Computed values

With r²SCAN+rVV10, we obtain for the band of the symmetric Si-O stretch of O bonded to C and Si (mixed with the skeletal bend at Si bonded to C and three O; one mode per cell) at the reacting site after the step O-H* + SiPh(OMe)3 → O-SiPh(OMe)2* + MeOH on α-cristobalite SiO₂(101) with a single-silanol density of 4.9 nm⁻² (cell covering 1.6 square nanometres) (remark: not checked against measurements; the product may have lower forms) an out-of-plane IR intensity per cell of 29 km/mol.